DFT results

crystal & space group & case & method & remark & result \\
\hline
tetragonal Bi2OTe2 & P4/nmm & - & HSE06@PBE & - & calculated band gap 0.7 eV \\
rhombohedral CGeSi2 & R3m & +1.5% equibiaxial strain in (0001) & PET-OMat-S (machine-learned potential) & - & volume 16 Å³/atom \\
orthorhombic Al2As3Ga & Imm2 & - & MACE-MPA-0 (machine-learned potential) & - & volume 23 Å³/atom \\
TaHfC2 & P4/mmm & on the lattice of TaNbC2 & r²SCAN & - & density of states within about 0.2 eV of the Fermi level 0.239 states/eV per atom; mean Fermi velocity 8.843 10⁵ m/s \\
ZrPtSe2Te2 & - & sheet, +1.5% biaxial strain in its plane & WC & doubtful & ionization energy 4.9 eV \\
Se2Te2VZr & - & free-standing 2D crystal & r²SCAN & - & density of states within about 0.2 eV of the Fermi level 0.370 states/eV per atom; spin polarisation near the Fermi level 60.17 % \\
SnGeBi4Se8 & - & sheet, -1.2% biaxial strain in its plane & GGA-PBEsol & - & energy relative to the unstrained cell 2.275 meV/atom; mean in-plane stress, positive in tension -1.320 N/m \\
tetragonal CoMnNi6 & P4/mmm & -0.8% equibiaxial strain in (001) & LDA & - & net moment 1.1 μB/atom \\